DFT results

When Fe3GeTe2 (P63/mmc) is measured, the density is 7.3 g/cm³ (hexagonal, calculated from X-ray cell). Within r2SCAN, Fe3GeTe2 (P63/mmc) is found to have a volumetric mass density of 6.77 g/cm3, an energy above the lowest-energy combination of other phases of 33 meV atom⁻¹, a cohesion energy of 3.81 eV per atom and a DOS(E$_{F}$) of 0.42 per eV per atom. In experiments on the (110) surface of GaSb (F-43m), the ionisation energy is 4.76 eV (single crystal, (110) face, photoelectric threshold). Within r2SCAN, the (110) surface of zinc-blende GaSb (F-43m) is found to have a VBM depth below vacuum of 4.68 eV. Within r2SCAN, P$_{2}$SrZn$_{2}$ (P$\bar{3}$m1, trigonal) (elements: metals) is found to have a lowest E$_{f}$ (antisite pair) of 3.91 eV. $\mathrm{N_{i}}$ in Al$_{2}$GeMgN$_{4}$ (I$\bar{4}$2m, tetragonal) was studied in r2SCAN, against HSE06's band edges, where its E$_{C}$ − E$_{D}$ equals 2.86 eV, its acceptor CTL w.r.t. VBM equals 3.05 eV and its depth of the defect's deepest level from the nearer band edge equals 1.85 eV. a (001)-oriented AlGeNi$_{6}$ surface (P4/mmm, tetragonal) was studied in r2SCAN, where its γ$_{surf}$ equals 2.23 J/m². Tb2MgPt2 (P4/mbm) was studied in r2SCAN, where its incompressibility equals 98 GPa. Within r2SCAN+rVV10, $\mathrm{V_{Sb}}^{×}$ in Sb$_{2}$SnTe$_{4}$ (R$\bar{3}$m, rhombohedral) is found to have a M$_{tot}$(with vacancy) − M$_{tot}$(pristine) of 0.00 μB. Within r2SCAN, $\mathrm{V_{Ta}}^{×}$ in BiO$_{9}$Ta$_{3}$ (P2$_{1}$/m, monoclinic) (under tantalum-rich conditions) is found to have an E$_{form}$ of 14.53 eV.